First-principles data

Calculations on a Hf atom (in C3H8HfN; bonded to N, and to 4 O of the surface) of the adsorbed product of the step O-H* + (O)2Hf(NEtMe)2* → (O)3Hf(NEtMe)* + HNEtMe (earlier: Hf(NEtMe)4 binds at O-H and loses NEtMe as HNEtMe, then the grafted group loses NEtMe as HNEtMe to another O-H) on hydroxylated (001) face of monoclinic-phase HfO₂ bearing 7.6 bridging OH groups per square nanometer (adsorbate coverage of 0.95 per nm²) with HSE06 ΔSCF on r2SCAN+rVV10 geometries (remark: its lab check passed, but had no case like this; its calibration, in a metal, may not carry over; the product may have lower forms; less sure for a transition metal in a compound) yield a core-level Hf 4f7/2 binding energy (from the vacuum level of the adsorbate-free surface, calibrated to one measured line) of 20.99 eV.